Computed values

With ωB97M-V//PBE0-D3(BJ), we obtain for gaseous Ru(PF3)3 (remark: a ground state's spin is unsure) an E(S = 1) − E(S = 0) of 7.4 kJ/mol.
With r2SCAN-D4//PBE0-D3(BJ), we obtain for gaseous RuO2 an E(S = 1) − E(S = 0) of 14.4 kJ/mol.